{"formula": "CuBeAlSi2S7", "sg": "P31", "xc": "DFT-r2SCAN", "cell volume per atom [A^3/atom]": 21.5}
{"formula": "Fm-3m HfN(100) on R-3m LiPb(10-11)", "xc": "r²SCAN+rVV10", "ideal work of separation [J/m2]": 1.48, "shortest interfacial contact distance [Å]": 3.12, "contact potential difference Φ(film) − Φ(substrate) [eV]": -1.78}
{"formula": "orthorhombic CaSnO3 (001) on a cubic SiGe (110) substrate, lattice match 2", "xc": "r²SCAN+rVV10 with HSE06 band edges", "VBO (film relative to the substrate) [eV]": -3.16, "CBO (film relative to the substrate) [eV]": 0.0386}
{"formula": "Pm-3m BaMoO3(100) on Fm-3m Au(100), fit 2", "xc": "r²SCAN+rVV10", "ideal work of separation [J/m2]": 1.46, "shortest interfacial contact distance [Å]": 3.55, "contact potential difference Φ(film) − Φ(substrate) [eV]": -4.29}
{"formula": "cubic HgF2 (111) on a cubic CaF2 (111) substrate", "xc": "r²SCAN+rVV10 with HSE06 band edges", "VBO (film relative to the substrate) [eV]": 1.12, "CBO (film relative to the substrate) [eV]": -5.89}
{"formula": "W9Nb", "sg": "R-3m", "xc": "DFT-r2SCAN", "calculated density [g/cm^3]": 18.05, "signed distance to the hull of all other phases (positive above) [meV per atom]": 1, "cohesive energy (E_coh) [eV per atom]": 7.84, "DOS at E_F [per eV per atom]": 0.35}
{"formula": "cubic NaF (100)/orthorhombic CaCl2 (010) stack, lattice match 2", "xc": "r²SCAN+rVV10", "ideal work of separation [J/m2]": 0.322, "shortest interfacial contact distance [Å]": 2.27, "dipole-induced potential shift at the interface [eV]": -2.52}
{"formula": "Lu2AgGa3", "sg": "P3m1", "xc": "DFT-r2SCAN", "calculated density [g/cm^3]": 9.37, "signed distance to the hull of all other phases (positive above) [meV per atom]": 8, "cohesive energy (E_coh) [eV per atom]": 3.91, "DOS at E_F [per eV per atom]": 0.22}
{"formula": "tetragonal HfO2 (001) on a monoclinic Al2O3 (100) substrate", "xc": "r²SCAN+rVV10 with HSE06 band edges", "VBO (film relative to the substrate) [eV]": -1.25, "CBO (film relative to the substrate) [eV]": -1.59}
{"formula": "orthorhombic perovskite-structured LaScO3 (100)–Ta (110) interface", "xc": "r²SCAN+rVV10 with HSE06 band edges", "electron barrier height [eV]": 1.46}
{"formula": "Ni2Si deposited on Si (111)", "xc": "r²SCAN with HSE06 band edges", "electron barrier height [eV]": 0.314, "hole barrier height [eV]": 0.805, "measured": "Ni2Si on Si: Schottky barrier for electrons 0.75 eV (n-type, highest reported value)"}
{"formula": "InP0.6875As0.3125/Al0.75In0.25As heterojunction on a (001) InP substrate", "xc": "HSE06+SOC", "CBO (second layer relative to the first layer) [eV]": 0.651, "VBO (first layer relative to the second layer) [eV]": 0.0818, "calculated energy gap of the first layer [eV]": 1.02, "calculated energy gap of the second layer [eV]": 1.75}
{"formula": "Fe2TiHfSb2", "sg": "P-4m2", "xc": "DFT-r2SCAN", "remark": "the magnetic order is undecided", "maximum local moment m_max [μB]": 1.87, "magnetisation μ_0M [T]": 0.00, "unsigned degree of spin polarisation at E_F [%]": 0.00}
{"formula": "Ga0.5625In0.4375As/AlSb0.375As0.625 heterojunction on a (001) In0.82Al0.18As substrate", "xc": "HSE06+SOC", "CBO (second layer relative to the first layer) [eV]": 0.840, "VBO (first layer relative to the second layer) [eV]": 0.169, "calculated energy gap of the first layer [eV]": 0.358, "calculated energy gap of the second layer [eV]": 1.37}
{"formula": "tetragonal In2S3 (001)/tetragonal BaMoO4 (001) stack", "xc": "r²SCAN+rVV10", "ideal work of separation [J/m2]": 0.692, "shortest interfacial contact distance [Å]": 2.25, "dipole-induced potential shift at the interface [eV]": 0.972}
{"formula": "Pm-3m FeCo(110) on F-43m BN(110)", "xc": "r²SCAN+rVV10 with HSE06 band edges", "remark": "this method failed a lab check: a barrier's change between two metals on one substrate", "electron barrier height [eV]": 2.90, "hole barrier height [eV]": 2.90}